DFT results

According to rev-vdW-DF2, Cl atom transfer from adsorbed SiCl$_{4}$ to the Si-terminated NiSi$_{2}$(111) surface, leaving SiCl$_{3}$* (remark: not checked against measurements) has a ΔE$_{rxn}$ (species adsorbed separately) of -1.06 eV.

At the PBE0-D3(BJ)//ωB97X-D3(BJ) level, the gas-phase dissociative ionization e⁻ + TaO2H → Ta(O)H⁺ + O + 2 e⁻ (remark: not checked against measurements; a ground state's spin is unsure) shows a thermochemical threshold at 0 K of 14.85 eV.

At the optB88-vdW//rev-vdW-DF2 level, the reaction RuO2* → RuO* + O* on Al-terminated RuAl(100) precovered with 20.5 O per nm² (1.07 nm² cell) (remark: the same calculation in rev-vdW-DF2 missed its lab check on clean surfaces' barriers; the surface itself rearranges; the layer rearranges into a higher form than its reference, and a lower one may exist; an adsorbed state may be short-lived; the layer has a lower arrangement that the search missed; may include a further rebuilding of the surface; no saddle, and the path may rise further) shows a maximum energy along the proposed reaction path, relative to the adsorbed reactant of 2.18 eV and a proposed-path E$_{max}$ relative to infinitely separated product adsorbates of 6.42 eV.

At the ωB97M-V//ωB97X-D3(BJ) level, the gas-phase dissociation Ru(C4H6)(CO)2⁺ → Ru(C4H6)(CO)⁺ + CO (ligand: butadiene) (remark: not checked against measurements; far from the other functionals) shows a ΔE of dissociation at 0 K of 1.66 eV.

According to optB88-vdW//rev-vdW-DF2, HF* + * → F* + H* on Si-terminated Mo$_{5}$Si$_{3}$(110), with * a surface site (remark: the same calculation in rev-vdW-DF2 missed its lab check) has a barrier height from the adsorbed reactant to the transition state of 0.34 eV and a transition-state energy relative to the gas-phase reactant of 0.11 eV.

According to optB88-vdW//rev-vdW-DF2, Al(CH$_{3}$)$_{3}$Cl* dissociation into Al(CH$_{3}$)$_{2}$Cl* and CH$_{3}$* on Cu(111) (remark: the same calculation in rev-vdW-DF2 missed its lab check) has a barrier height from the adsorbed reactant to the transition state of 0.34 eV.

At the HSE06 level, a Zn interstitial in aluminium nitride (charge +2) shows a shortest Zn–N interatomic distance of 1.89 Å, a k$_{stretch}$(Zn–N) for the nearest N of 12.8 eV/Å², a d(Zn–N) for the 2nd–3rd nearest N atoms of 2.19 Å, a Zn–N stretching force constant for the 2nd to 3rd nearest N atoms of 1.0 eV/Å², a zinc–nitrogen separation for the 4th to 5th closest neighbouring nitrogen atoms of 2.24 Å and a Zn–N stretching force constant for the 4th to 5th nearest N atoms of 0.4 eV/Å².

At the LDA level, antipolar o-ZrO$_{2}$ (Pbca) with 6.25% Al cation substitution compensated by 1.56% vacancies on the O sublattice (clamped to the polar phase's (001) plane at -3% biaxial strain, in its own lowest orientation, one quasi-random Zr30Al2O63 cell) (remark: not checked against measurements) shows a shortest lattice parameter of the pseudocubic cell of 4.850 Å, an intermediate pseudo-cubic cell parameter of 5.034 Å and a longest pseudocubic lattice parameter of 5.231 Å.

At the r2SCAN+rVV10 level, zinc blende AlN with B on 16.7% of the cation sites and Y on 16.7% of the cation sites (stress-free, one quasi-random Al32B8Y8N48 cell) shows an effective coordination number of Al of 3.9, a mean interatomic distance from Al to its bonded neighbors of 1.899 Å, an effective coordination number of Y of 4.2, a mean interatomic distance from Y to its bonded neighbors of 2.241 Å, an effective coordination number of B of 3.2 and a mean interatomic distance from B to its bonded neighbors of 1.539 Å.

According to r2SCAN + harmonic transition-state theory, a •Ge≡Si3 dangling-bond center close to the SiO$_{2}$/relaxed Si$_{0.75}$Ge$_{0.25}$(001) interface (0.5 Å into the Si0.75Ge0.25 from interface 2, total charge +1, reaction: Ge-H + H on an anion → bare Ge + H2) (remark: one path at one site in one model; only H's modes are counted; no tunnelling; the same calculation in HSE06 missed its lab check) has a k$_{H}$/k$_{D}$ for the forward reaction at 125 °C of 2.7, a k$_{H}$/k$_{D}$ for the forward reaction at 400 °C of 1.9, a k$_{r}$,H/k$_{r}$,D at 125 °C of 1.7 and a k$_{r}$,H/k$_{r}$,D at 400 °C of 1.8.

According to optB88-vdW//rev-vdW-DF2, the reaction Al(CH3)Cl2* → AlCl2* + CH3* on Ru(0001) (remark: the same calculation in rev-vdW-DF2 missed its lab check; a bond is so stretched that an adsorbate may be little more than its pieces; no saddle, as the path falls straight to the products) has a maximum energy along the proposed reaction path, relative to the adsorbed reactant of 0.23 eV.

At the r2SCAN level, Si on C's site in WC (P-6m2) (rich limits set by the pure elements or spontaneous vacancies, ignoring other compounds) (remark: not checked against measurements) shows a heat of solution of bulk silicon at the W-rich limit of 3.20 eV and a heat of solution of bulk silicon at the C-rich limit of 3.66 eV.